DFT results

tetragonal CrRhAu [P4/nmm]; LDA (VWN) (remark: not the ground state; doubtful); electronic DOS in a window of about ±0.2 eV centered on the Fermi energy 1.077 states/eV per atom
rhombohedral ordered ScTe0.5S0.5 [R3m], +2% (10-10) biaxial strain, out-of-plane dimension fixed; DFT-LDA (remark: doubtful: the k-mesh, or the interpolation on it, may be too coarse); electronic DOS in a window of about ±0.2 eV centered on the Fermi energy 0.268 states/eV per atom; mean carrier speed at the Fermi energy 2.594 10⁵ m/s
CaPdMg6 [P4/mmm]; DFT (PBEsol); electronic DOS in a window of about ±0.2 eV centered on the Fermi energy 0.569 states/eV per atom
hexagonal MgSc2N [P6_3/mmc], +3% (0001) biaxial strain, out-of-plane dimension fixed; MS1; electronic DOS in a window of about ±0.2 eV centered on the Fermi energy 0.910 states/eV per atom
tetragonal Mn2Fe3Pt2Ni3 [P4/mmm]; DFT (PBEsol) (remark: doubtful); electronic DOS in a window of about ±0.2 eV centered on the Fermi energy 0.832 states/eV per atom; spin polarization P close to the Fermi level -5.10 %; Hill-averaged shear modulus G_H 91.27 GPa; Young's modulus (Voigt–Reuss–Hill average) 234.7 GPa; second-order elastic constant C11 314.0 GPa; second-order elastic constant C12 62.52 GPa
cubic Fe2MnPd [Fm-3m], under an applied pressure of 10 GPa; PBEsol+SOC; electronic DOS in a window of about ±0.2 eV centered on the Fermi energy 1.611 states/eV per atom; maximum spin magnetic moment on a single atom 2.488 μ_B; largest absolute orbital contribution to an atom's magnetic moment 0.051 μ_B
orthorhombic Sc4Bi3Se [Cmmm], under an applied pressure of 4.5 GPa; DFT (PBEsol); electronic DOS in a window of about ±0.2 eV centered on the Fermi energy 0.380 states/eV per atom
monoclinic InBiS2 [C2/m], under an applied pressure of 3 GPa; r2SCAN-L; electronic DOS in a window of about ±0.2 eV centered on the Fermi energy 0.131 states/eV per atom
Cu7Ag2 [P-31m], +3% shear strain between [0001] and [1-100]; DFT (r2SCAN) (remark: doubtful); electronic DOS in a window of about ±0.2 eV centered on the Fermi energy 0.254 states/eV per atom
cubic Ni2CuZn [Fm-3m], fixed Ni2CuSn cell; DFT (r2SCAN); electronic DOS in a window of about ±0.2 eV centered on the Fermi energy 0.334 states/eV per atom; mean carrier speed at the Fermi energy 5.181 10⁵ m/s; maximum spin magnetic moment on a single atom 0.000 μ_B
hexagonal Ti4AuAsN2 [P-6m2]; DFT (PBEsol); electronic DOS in a window of about ±0.2 eV centered on the Fermi energy 0.479 states/eV per atom
rhombohedral scandium trihydride (ScH3) [R-3c], under an applied pressure of 10 GPa; DFT (PBEsol); electronic DOS in a window of about ±0.2 eV centered on the Fermi energy 0.117 states/eV per atom